DFT results

r2SCAN+rVV10 run on a-Zr0.58Hf0.27La0.15O1.216N0.473 (remark: a learned potential made the glass; this method failed its lab check; its conductivities tend to be low) finished: Allen–Feldman thermal conductivity κAF at T = 100 K = 0.423 W/mK, Allen–Feldman thermal conductivity κAF at T = 150 K = 0.588 W/mK, Allen–Feldman thermal conductivity κAF at T = 200 K = 0.707 W/mK, Allen–Feldman thermal conductivity κAF at T = 250 K = 0.792 W/mK, Allen–Feldman thermal conductivity κAF at T = 400 K = 0.923 W/mK, Allen–Feldman thermal conductivity κAF at T = 500 K = 0.962 W/mK